Computed values

glassy Y₂Si₂O₇, reaction Y-O + NH3 → Y-NH2 + H-O of one molecule with one Y-O bond, at one 2.39 Å bond picked for a low transition state, with the attacked Y bonded to 8 O, and the leaving O to 1 Si and 2 Y at angles of 92° and 112° to the bond, with the molecule beside it, before it reacts by r2SCAN+rVV10 (remark: a learned potential made the glass; other bonds change too) → distance between the attacked Y and the leaving O 2.81 Å, Y···N separation of the attacked centre and the guest molecule's N 2.51 Å, interatomic distance between the reacting molecule's N and the migrating H 1.02 Å, internuclear distance r from the migrating H to the leaving-group O 2.01 Å